Simulation summary

We ran rev-vdW-DF2 on the band of the bend of SiH bonded to two Cl and Ge (the higher in wavenumber of 2 such; one mode per cell) at the reacting site after the step SiH2Cl2(g) → SiHCl2* + H* (at the two atoms of one dimer (bare Ge and bare Ge)) on clean Si(001)-2×1 (2.4 nm² cell) (remark: not checked against measurements; the product may have lower forms) and found that its IR intensity per cell with the field normal to the surface is 0.3 km/mol. When the band of the bend of OH bonded to Si (mixed with the Si-O stretch of OH bonded to Si; the higher in wavenumber of 2 such; one mode per cell) at the reacting site after the step O-H* + SiH2I2 → O-SiH2I* + HI on α-cristobalite SiO2(101) with 4.9 single silanols per nm² (1.6 nm² cell) is calculated with GGA-PBEsol (remark: not checked against measurements; the product may have lower forms), the IR intensity per cell with the field normal to the surface is 100 km/mol.